Calculated properties

We ran r2SCAN meta-GGA on CdSc3N (Pm-3m) and found that its density is 4.91 g/cm³, its energy above competing phases is -99 meV/atom, its cohesive energy is 4.71 eV/atom and its states at Fermi level is 0.16 per eV per atom.

We ran r2SCAN meta-GGA on CuZr4S8 (P3m1) and found that its density is 4.04 g/cm³, its energy above competing phases is 26 meV/atom, its cohesive energy is 5.51 eV/atom and its states at Fermi level is 0.41 per eV per atom.

When Pb3Y5 (P6_3/mcm) is calculated with revTPSS, the density is 7.66 g/cm³ and the states at Fermi level is 0.58 per eV per atom.

When V3TiN4 (Pm-3m) is calculated with r2SCAN meta-GGA, the density is 5.84 g/cm³, the energy above competing phases is 70 meV/atom, the cohesive energy is 6.16 eV/atom and the states at Fermi level is 0.49 per eV per atom.

We ran r2SCAN meta-GGA on Sc2In4O9 (P-3c1) and found that its density is 6.18 g/cm³, its energy above competing phases is 41 meV/atom and its cohesive energy is 5.34 eV/atom.

We ran r2SCAN meta-GGA on Ca4GaNbO8 (P21/c) and found that its density is 4.00 g/cm³, its energy above competing phases is 17 meV/atom and its cohesive energy is 5.91 eV/atom.

We ran r2SCAN meta-GGA on thortveitite-type indium disilicate and found that its density is 5.01 g/cm³, its energy above competing phases is -22 meV/atom and its cohesive energy is 5.60 eV/atom. Measurements on it find a density of 5112 kg/m³.

When SnGa4Sb2Te (I-4) is calculated with r2SCAN meta-GGA, the density is 5.43 g/cm³ and the cohesive energy is 2.95 eV/atom.

When Ga6Cu7Ba (Ibam) is calculated with r2SCAN meta-GGA, the density is 7.84 g/cm³, the energy above competing phases is -30 meV/atom, the cohesive energy is 3.58 eV/atom and the states at Fermi level is 0.21 per eV per atom.

When apatite-type barium fluoride phosphate is calculated with r²SCAN+rVV10, the density is 4.79 g/cm³, the energy above competing phases is 10 meV/atom and the cohesive energy is 5.99 eV/atom.

We ran r²SCAN+rVV10 on AgHg2InTe4 (I-4) and found that its density is 6.91 g/cm³, its energy above competing phases is 3 meV/atom and its cohesive energy is 2.41 eV/atom.

When Sm2BaTe4 (Pnma) is calculated with r²SCAN+rVV10, the density is 6.16 g/cm³ and the energy above competing phases is -19 meV/atom.

We ran r²SCAN+rVV10 on Sb8Se3 (R-3m) and found that its density is 6.24 g/cm³, its energy above competing phases is 18 meV/atom, its cohesive energy is 2.86 eV/atom and its states at Fermi level is 0.06 per eV per atom.

We ran r2SCAN meta-GGA on Pd6Te (R-3m) and found that its density is 11.43 g/cm³, its energy above competing phases is 43 meV/atom, its cohesive energy is 3.97 eV/atom and its states at Fermi level is 0.67 per eV per atom.

When millerite (nickel(II) sulfide) (R3m) is calculated with r2SCAN meta-GGA, the density is 5.43 g/cm³, the cohesive energy is 4.26 eV/atom and the states at Fermi level is 0.377 per eV per atom. Measurements on NiS (R3m) find a density of 5.5 g/cm³ (millerite, given as specific gravity) and a cohesive energy of 4.12 eV per atom (millerite).

When SnTiO4 (I4_1md) is calculated with r2SCAN meta-GGA, the density is 5.66 g/cm³, the energy above competing phases is 49 meV/atom and the cohesive energy is 5.77 eV/atom.

We ran r²SCAN+rVV10 on CuGaTeS (I212121) and found that its density is 5.42 g/cm³, its energy above competing phases is 65 meV/atom and its cohesive energy is 3.62 eV/atom.

When G-phase Ni16Mg6Ge7 is calculated with r2SCAN meta-GGA, the density is 7.08 g/cm³, the energy above competing phases is -36 meV/atom, the cohesive energy is 4.21 eV/atom and the states at Fermi level is 0.65 per eV per atom.

When Ti4NH3 (R-3m) is calculated with r2SCAN meta-GGA, the density is 4.69 g/cm³, the energy above competing phases is 72 meV/atom, the cohesive energy is 4.61 eV/atom and the states at Fermi level is 0.69 per eV per atom.

We ran r2SCAN meta-GGA on Ba3SnO4 (Pnma) and found that its density is 5.78 g/cm³, its energy above competing phases is 64 meV/atom and its cohesive energy is 5.05 eV/atom.

When Y4GeSe3 (I4/mmm) is calculated with DFT (PBEsol), the density is 5.89 g/cm³, the energy above competing phases is -5 meV/atom and the states at Fermi level is 0.33 per eV per atom.

We ran r²SCAN+rVV10 on Ag16PtSn7Te16Se8 (Pm) and found that its density is 6.19 g/cm³, its energy above competing phases is 96 meV/atom and its cohesive energy is 3.10 eV/atom.

We ran r2SCAN meta-GGA on niobium iron antimonide half-Heusler and found that its density is 8.64 g/cm³, its energy above competing phases is -19 meV/atom and its cohesive energy is 4.80 eV/atom.

We ran DFT (PBEsol) on Be2MnSi (R3m) and found that its density is 4.15 g/cm³, its energy above competing phases is 258 meV/atom and its states at Fermi level is 0.26 per eV per atom.

We ran r²SCAN+rVV10 on InRb3Sb2 (Ibam) and found that its density is 4.01 g/cm³, its energy above competing phases is -3 meV/atom and its cohesive energy is 2.35 eV/atom.

We ran r²SCANh on Al16Ga8In7CoO48 (C2) and found that its density is 4.78 g/cm³ and its energy above competing phases is 125 meV/atom.

When lithium metavanadate (R-3) is calculated with r2SCAN meta-GGA, the density is 3.64 g/cm³, the energy above competing phases is 7 meV/atom and the cohesive energy is 5.48 eV/atom. When LiVO3 (monoclinic, C2/c) is measured, the density is 3.0005 g/cm³.

We ran r²SCAN+rVV10 on zinc-blende gallium arsenide (F-43m) and found that its density is 5.34 g/cm³, its energy above competing phases is -441 meV/atom and its cohesive energy is 3.49 eV/atom. As measured, it has a density of 5.3161 g/cm³ (298 K, given as specific gravity) and a cohesive energy of 146 kcal/mol (ZnS type, atomization enthalpy at 298 K, thermochemical cycle).

When Tc2Sc2C3 (C2/m) is calculated with r2SCAN meta-GGA, the density is 6.05 g/cm³, the cohesive energy is 6.73 eV/atom and the states at Fermi level is 0.387 per eV per atom.

We ran r²SCAN+rVV10 on Ga2Ag2Se3S (C2) and found that its density is 5.55 g/cm³, its energy above competing phases is 1 meV/atom and its cohesive energy is 3.49 eV/atom.

We ran r²SCAN+rVV10 on ordered Hg0.75Zn0.25S (I-42m) and found that its density is 6.93 g/cm³, its energy above competing phases is 37 meV/atom and its cohesive energy is 2.41 eV/atom.

We ran r2SCAN meta-GGA on Gd3NCl6 (P-1) and found that its density is 4.77 g/cm³, its energy above competing phases is -3 meV/atom and its cohesive energy is 4.96 eV/atom.